Formula  Symmetry  Case  Method  Remark  Magnetic moment [μB/atom]
Mn$_{4}$RhPt  No. 216  -  LDA  not the ground state  0.5
CaLa2RhO6  R-3  -  HSE  -  0.1
MgTaCo$_{2}$  No. 225  -  r2SCAN+SOC  -  0.3
Mn$_{3}$CoGa$_{4}$  No. 123  -  r²SCAN  doubtful  1.2
BaIrGeO$_{6}$  No. 149  -1% biaxial strain in the (0001) plane  HSE  -  0.3
Li$_{2}$CoCrO$_{4}$  No. 12  -  HSE  -  0.0
HfVSnS$_{6}$  No. 8  -  LDA  -  0.1
MnAuAg  No. 107  -  rSCAN  -  1.4